compound & space group & case & functional & remark & result \\
\hline
MgCd$_4$Se$_5$ & Cm, #8 & (010) surface, 4.3 Å thin film & DFT-HSE06 & - & surface energy 0.28 J/m2 \\
Ga5AlP5Sb & Pmm2 & neutral Ga-on-P antisite (site 2 of 5), 24-atom cell & DFT-HSE06 & - & calculated gap between filled and empty levels 0.000 eV; largest spin moment on one atom 0.001 μB \\
L12 Pt$_3$Ag & Pm-3m, #221 & Sn$_{\mathrm{Ag}}$, 1/8 substitution & DFT-HSE06 & - & density of states within about 0.4 eV of the Fermi level 0.645 states/eV per atom \\
SnNbVS$_6$ & P3m1, #156 & P$_{\mathrm{S}}$ (site 5 of 6), doped with 16.7% phosphorus & PBEsol+DMFT & - & largest lasting moment of a d shell in the paramagnet 0.973 μB; largest instantaneous moment of a d shell 1.953 μB \\
RuCo$_5$ & P-3m1, #164 & Ir$_{\mathrm{Co}}$ (site 4 of 5), doped with 10% iridium & DFT-HSE06 & - & density of states within about 0.4 eV of the Fermi level 0.387 states/eV per atom; spin polarisation near the Fermi level 0.91 %; net spin moment of the cell 19.2 μB; largest spin moment on one atom 2.276 μB \\
Zr4Mn & I4/m & (101) surface, 8.9 Å film & DFT-HSE06 & doubtful: it includes the strain energy of another functional's geometry & surface energy 2.16 J/m2 \\
Hf$_3$ZrS$_6$Se$_2$ & Pm, #6 & V$_{\mathrm{Hf}}$ (q = 0) (site 3 of 3), supercell size: 24 atoms & r2SCAN+D3(BJ) & - & mean outward shift of the defect site's first shell of neighbours -0.272 Å; largest shift of a host atom 1.898 Å \\
V4Pt5Au & P4/mmm & (110) surface, 5.7 Å film & r2SCAN+SOC & - & density of states within about 0.2 eV of the Fermi level 0.917 states/eV per atom \\
Y$_3$Sc$_5$N$_8$ & P2/m, #10 & V$_{\mathrm{N}}$ (q = 0) (site 4 of 4), supercell size: 32 atoms & r2SCAN+D3(BJ) & - & calculated widest gap near the Fermi level 0.591 eV; calculated gap between filled and empty levels 0.000 eV \\
ScPdNiGa & F-43m, #216 & Ti$_{\mathrm{Sc}}$, 1/8 substitution & DFT-PBEsol & - & substitution energy 0.38 eV \\
NaAuI$_3$ & C2/m, #12 & (100) surface, 11.0 Å thin film & DFT-PBEsol & - & calculated smallest direct gap 0.526 eV \\
Mg$_3$HgS$_4$ & Cmmm, #65 & V$_{\mathrm{S}}$ (q = 0) (next to 1 Hg and 5 Mg), 32-atom host supercell, chemical potentials taken from the elemental phases & DFT-HSE06 & doubtful: it includes the strain energy of another functional's geometry & formation energy 1.65 eV \\
Mg4NiO5 & C2/m & (100) surface, 8.6 Å film & r2SCAN+rVV10 & - & largest spin moment on one atom 1.618 μB \\
MgSc$_3$Ru$_2$ & P4/mmm, #123 & (110) surface, 6.8 Å thin film & vdW-DF2 & doubtful: it includes the strain energy of another functional's geometry & surface energy 1.45 J/m2 \\
BaSrBi & P4/nmm, #129 & - & vdW-DF2 & - & volume 45.5 Å³/atom \\
Ca$_2$IrB & R3m, #160 & - & DFT-r2SCAN & - & density of states within about 0.4 eV of the Fermi level 0.580 states/eV per atom \\
PtNi$_4$ & I4/m, #87 & (110) surface, 4.0 Å thin film & HISS & - & calculated band gap 0.00 eV \\
ScZn$_2$BiO$_6$ & R3, #146 & Cu$_{\mathrm{Zn}}$ (site 2 of 2), 1/8 substitution & DFT-HSE06 & doubtful: it includes the strain energy of another functional's geometry & substitution energy 2.05 eV \\
Ba$_2$CaLa$_3$Ge$_3$Sn$_3$ & C2, #5 & - & DFT-HSE06 & doubtful: it includes the strain energy of another functional's geometry & formation energy -0.72 eV/atom \\
MoWGe2Si2 & Amm2 & - & r2SCAN+rVV10 & - & density of states within about 0.4 eV of the Fermi level 0.144 states/eV per atom; energy of mixing from WGeSi and MoGeSi in the Fmm2 structure -1.789 meV/atom \\
Ti$_2$CoAl & Cm, #8 & Ta$_{\mathrm{Ti}}$ (3-fold site), 1/18 substitution & DFT-r2SCAN & - & density of states within about 0.4 eV of the Fermi level 0.824 states/eV per atom; spin polarisation near the Fermi level -8.82 %; net spin moment of the cell 7.163 μB; largest spin moment on one atom 1.026 μB \\
LaI$_3$ (lanthanum iodide) & Cmcm, #63 & freestanding sheet, 2 monolayers & r2SCAN+D3(BJ) & - & ionization energy 6.24 eV \\
Zr$_3$O & R-3c, #167 & (10-10) surface, 4.8 Å thin film & DFT-r2SCAN & - & work function 3.14 eV \\
Fe$_2$GaSi & P4/mmm, #123 & N$_{\mathrm{i}}$ (q = 0), 32-atom host supercell, chemical potentials taken from the elemental phases & MACE-MPA-0 (machine-learned potential) & - & formation energy 1.28 eV \\